Calculations on Zn6SiGeO2 in Imm2 with DFT-PBE yield a V/N of 15.5 A^3/atom.

Calculations on Sn2SeTe in P4/mmm (under an applied pressure of 1.5 GPa) with DFT-PBEsol yield a V/N of 28.0 A^3/atom.

Calculations on Mn2OTe in P3m1 with MACE-MPA-0 (machine-learned potential) (remark: doubtful: it relaxed to a cell whose proportions differ from the given one's by over 8%) yield a V/N of 21.5 A^3/atom.

With r2SCAN+D3(BJ), we obtain for Mo4Se3Te5 in Pm (under an applied pressure of 2 GPa) a V/N of 22.8 A^3/atom.